Formula  Space group  System  Theory  Result
tetragonal Sc13Zr2N16  I4/mmm  (100) surface, slab: large  learned potential, on a structure that it relaxed and DFT didn't  oxygen adsorption energy predicted by a machine-learning interatomic potential on a structure optimised by the potential rather than by DFT 0.84 eV
triclinic MgSc8SiS10  P-1  -  r2SCAN meta-GGA  density of states at the Fermi level 0.245 per eV per atom
orthorhombic ZrCl4  P21212  -  HSE06 hybrid DFT  computed band gap E_g 4.49 eV
cubic RuTeSe  P213  (210) surface  r²SCAN+rVV10  specific surface energy 1.50 J/m²
tetragonal Li8Ca  I4/mmm  -  r2SCAN meta-GGA  magnetic moment per atom 0.00 Bohr magnetons per atom
rhombohedral AgAlF6  R-3  -  r²SCAN+rVV10  density 4.53 g/cm3; energy relative to the most stable decomposition products 52 meV per atom; atomisation energy per atom 4.02 eV per atom
hexagonal LuZr2TaPbC3  P63mc  -  r2SCAN meta-GGA  incompressibility 159 GPa
orthorhombic Hf8N  Pnnm  (100) surface  r2SCAN meta-GGA  vacuum work function 4.44 eV